First-principles data

* W (110), bare, reaction HfCl4 → HfCl3* + Cl* at a full inhibitor layer of CF3C2H4SH (bound by CF3C2H4SH → C3H4SF3* + ½ H2; 6.1 per nm²), 1.48 nm² slab cell, gas phase at 10 Pa: transition-state theory on rev-vdW-DF2//r²SCAN+rVV10 (remark: not checked against measurements; a higher saddle may lie on the way; an inhibitor lifts off the surface, over an unknown barrier; from a constrained structure, not a true saddle; includes a rearrangement of the surface; the inhibitors move aside, over an unknown barrier; the top may be a constrained point on the way into the layer; with estimated vibrations) Arrhenius activation energy Ea with the adsorbed state as initial state, T = 250 °C 3.10 eV, base-10 logarithm of the unimolecular rate constant from the adsorbed state in s⁻¹ at 250 °C -18.6, log10 of the reactive uptake coefficient at 250 °C -33.6
* amorphous HfO2 with 6.7 OH per nm², reaction C5H7O2* + H2O → Hacac + OH* at a full inhibitor layer of acetylacetone (enol) (bound by Hacac + OH* → C5H7O2* + H2O; 3.3 per nm²), 1.19 nm² cell, gas at 10 Pa: transition-state theory on r²SCAN+rVV10 (remark: this method missed its lab check on layers' densities and losses; a lower path may exist; one patch of a glass that a learned potential made; the saddle may be that of another motion) Arrhenius activation energy Ea with the adsorbed state as initial state, T = 250 °C 2.05 eV, log10 A (s⁻¹), reaction from the adsorbed state, 250 °C 12.6, base-10 logarithm of the unimolecular rate constant from the adsorbed state in s⁻¹ at 250 °C -7.1, log10 of the backward rate constant (s⁻¹) at 250 °C 12.1, log10 of the reactive uptake coefficient at 250 °C -15.4
* methylated amorphous SiO2 with 2.8 Si-CH3/nm² and 1.4 OH/nm² (model of SiOCH), reaction O-H* + Co(iPr-amd)2 → O-Co(iPr-amd)* + HiPr-amd (Co(iPr-amd)2 = bis(N,N'-diisopropylacetamidinato)cobalt) at a full inhibitor layer of (dimethylamino)trimethylsilane (bound by SiMe3(NMe2) + H* → SiC3H9* + C2H7N; 0.7 per nm²), 1.45 nm² slab cell, gas phase at 10 Pa: transition-state theory on HSE06-D3(BJ)//r²SCAN+rVV10 (remark: not checked against measurements; from a constrained structure, not a true saddle; one patch of a glass that a learned potential made; the slab may have a lower form; with estimated vibrations) Arrhenius activation energy Ea with the adsorbed state as initial state, T = 250 °C 0.39 eV, base-10 logarithm of the unimolecular rate constant from the adsorbed state in s⁻¹ at 250 °C 7.7, log10 of the reactive uptake coefficient at 250 °C -6.0